compound  system  functional  remark  result
the reaction (CH3)2NNH2* → N(CH3)2* + NH2* on Mo(110) precovered with 8.0 Cl per nm²  1.12 nm² cell  rev-vdW-DF2  this method missed its lab check on clean surfaces' barriers; the barrier may be too high, as the path starts above the reactants' lowest state; the layer rearranges into a higher form than its reference, and a lower one may exist  energy of the transition state relative to the gas-phase reactant 0.38 eV; energy of the transition state less that on the clean surface, both relative to the gas 1.82 eV
CH3CH(CH3)OH* → CH3CH(CH2)OH* + H* on Ru(0001) precovered with 9.8 CO/nm²  1.02 nm² cell  r2SCAN+rVV10//rev-vdW-DF2  the same calculation in rev-vdW-DF2 missed its lab check on clean surfaces' barriers; any barrier to entering the layer is left out  energy of the transition state relative to the gas-phase reactant -0.25 eV